DFT results

r²SCAN predicts that HgZnSe<sub>2</sub>(100) (space group Pna2<sub>1</sub>) (7.2 Å thick) has a surface energy of 0.24 J/m².
r²SCAN gives a substitutional vanadium impurity at the titanium site in SnB<sub>2</sub>TiO<sub>6</sub> (space group R-3) (sublattice concentration 1/4) a lattice constant a of 4.883 Å, a lattice constant c of 16.05 Å, a mean distance from the doped site to its 6 nearest neighbours of 1.941 Å and a change in volume per atom of -0.736 %.
HSE06 predicts that neutral Va<sub>Se</sub> (site 1 of 4) in Nb<sub>4</sub>GeSe<sub>8</sub> (space group P-1) (26-atom host supercell, chemical potentials taken from the elemental phases) (remark: doubtful: it includes the strain energy of another functional's geometry) has a formation energy of 3.00 eV.
r²SCAN+rVV10 gives Zn substituting for Co in CoOsF6 (space group R-3) (1 in 4) (remark: doubtful: the run may have ended in a false, metastable or unconverged electronic or spin state) a substitution energy of -1.43 eV.
HSE06 predicts that neutral Va<sub>O</sub> (site 2 of 2) in Na<sub>5</sub>NpO<sub>6</sub> (space group C2/m) (cell size N<sub>atoms</sub> = 36) has a computed gap between filled and empty levels of 2.005 eV, a net spin moment of the cell of 2 μB and a largest spin moment on one atom of 1.254 μB.
PBEsol predicts that neutral Al<sub>i</sub> in Mg<sub>3</sub>Al<sub>2</sub>Se<sub>6</sub> (space group R3) (cell size N<sub>atoms</sub> = 33) has a computed widest gap near the Fermi level of 0.652 eV and a computed gap between filled and empty levels of 0.000 eV.
PBEsol gives V<sub>4</sub>N<sub>5</sub> (space group I4/m) a volume of 8.9 Å³ per atom.
r²SCAN+SOC gives a neutral As-on-In antisite (site 2 of 4) in In4Al3P3As4 (space group P1) (42-atom cell, from the pure elements) (remark: doubtful: it includes the strain energy of another functional's geometry) a formation energy of 1.93 eV.
MACE-MPA-0+D3(BJ) (machine-learned potential) predicts that the (110) surface of NbN (space group I41md) (5.1 Å film) has a surface energy of 3.42 J/m².
r²SCAN predicts that CaCoNi<sub>2</sub>Ga<sub>4</sub> (space group R-3m) has a formation energy of -0.37 eV per atom.
Experiment gives undoped ZnGeP2 (chalcopyrite, I-42d) a band gap of 2.2 eV (0 K, direct). DSH predicts that Co<sub>Zn</sub> in chalcopyrite-type zinc germanium diphosphide (sublattice concentration 1/8) has a computed widest gap near the Fermi level of 1.696 eV, a computed gap between filled and empty levels of 1.696 eV, a net spin moment of the cell of 3 μB and a largest spin moment on one atom of 2.662 μB.
PBEsol gives Sb<sub>Te</sub> (next to 2 Cd and 2 Zn) in CdZn<sub>3</sub>Te<sub>4</sub> (space group P-4m2) (sublattice concentration 1/16) a substitution energy of 1.35 eV.
r²SCAN predicts that ScTiNi (space group P-62m) has a lattice constant a of 6.308 Å and a lattice constant c of 4.376 Å.
SCAN predicts that neutral C<sub>i</sub> in AlB2-type niobium diboride (space group P6/mmm) (cell size N<sub>atoms</sub> = 24) has a density of states within about 0.4 eV of the Fermi level of 0.281 states/eV per atom.
rVV10 gives a sheet of NbMoS3Se (space group Cm) (2 layers) a net magnetic moment of 0.02 μB per atom.
r²SCAN predicts that neutral Va<sub>Ni</sub> (7-fold site) in ZrNi<sub>3</sub>Ge<sub>2</sub> (space group P6<sub>3</sub>/mmc) (36-atom host supercell, chemical potentials taken from the elemental phases) has a formation energy of 0.81 eV.
PBEsol predicts that HfSn<sub>2</sub>GeO<sub>8</sub>(001) (space group Immm) (10.0 Å thick) has a surface energy of 1.19 J/m².
PBEsol predicts that neutral Va<sub>Ni</sub> in Ca<sub>3</sub>Cu<sub>2</sub>Ni<sub>2</sub>As<sub>4</sub> (space group P-3m1) (33-atom host supercell, chemical potentials taken from the elemental phases) has a formation energy of 1.40 eV.
PBEsol predicts that neutral Va<sub>As</sub> in LaPtAs (space group P6<sub>3</sub>/mmc) (36-atom host supercell, chemical potentials taken from the elemental phases) has a formation energy of 3.36 eV.
OFR2 gives the (100) surface of Ti2CuH2 (space group I4/mmm) (9.3 Å film) a density of states within about 0.2 eV of the Fermi level of 0.647 states/eV per atom.
r²SCAN gives neutral Va<sub>As</sub> in Pd<sub>2</sub>AsSe (space group P2<sub>1</sub>/c) (32-atom host supercell, chemical potentials taken from the elemental phases) a formation energy of 0.77 eV.
r²SCAN predicts that Si<sub>As</sub> in In<sub>2</sub>AsSb (space group P4/nmm) (sublattice concentration 1/8) has a density of states within about 0.4 eV of the Fermi level of 0.353 states/eV per atom.
PBEsol gives SnC<sub>6</sub>Si (space group I-4) a mean electron effective mass of 0.82 electron masses.
PBEsol predicts that Sn<sub>2</sub>CdTeS<sub>2</sub> (space group Cmcm) has a formation energy of -0.35 eV per atom.
DSH predicts that N<sub>C</sub> (site 6 of 6) in Si<sub>2</sub>C<sub>3</sub> (space group Cm) (sublattice concentration 1/30) has a computed widest gap near the Fermi level of 1.438 eV, a computed gap between filled and empty levels of 1.438 eV, a net spin moment of the cell of 1 μB and a largest spin moment on one atom of 0.355 μB.
PBEsol predicts that neutral Va<sub>Mo</sub> (site 2 of 2) in Nb<sub>2</sub>Mo<sub>3</sub>N<sub>5</sub> (space group P-6m2) (40-atom host supercell, chemical potentials taken from the elemental phases) has a formation energy of 1.20 eV.
optPBE-vdW gives GaPbIO<sub>6</sub>(11-20) (space group P312) (7.8 Å thick) an ionization potential of 7.30 eV.
r²SCAN+SOC predicts that LaCu<sub>2</sub>GaGe(100) (space group P4/nmm) (4.2 Å thick) has a density of states within about 0.2 eV of the Fermi level of 0.875 states/eV per atom.
PBEsol gives La4PdRh3 (space group Cm) a density of states within about 0.4 eV of the Fermi level of 0.490 states/eV per atom, a shear modulus (Hill average) of 20.06 GPa, a Young's modulus (Hill average) of 55.77 GPa, a highest zone-centre vibration of the computed cell of 144.8 cm⁻¹, an energy of mixing from LaRh and LaPd in the Cmcm structure of -14.77 meV/atom and a Poisson's ratio (Hill average) of 0.390.
PBEsol predicts that neutral Va<sub>Ge</sub> (site 2 of 2) in 4H-germanium carbide (Ge-rich environment, 32 atoms per supercell) has a formation energy of 6.41 eV.
r²SCAN gives Mo<sub>2</sub>WPt<sub>6</sub>CuNi<sub>2</sub> (space group Cmmm) a density of states within about 0.4 eV of the Fermi level of 0.951 states/eV per atom and an energy of mixing from Mo2WPt6Cu3 and Mo2WPt6Ni3 in the Cmmm structure of 6.700 meV/atom.
PET-OMAD-S (machine-learned potential) gives YRh<sub>2</sub>Sn (space group P6<sub>3</sub>/mmc) an elastic constant C44 of 42.26 GPa, a Poisson's ratio (Hill average) of 0.342, a longitudinal speed of sound in a polycrystal of 4.537 km/s, a transverse speed of sound in a polycrystal of 2.224 km/s and an elastic Debye temperature of 279.4 K.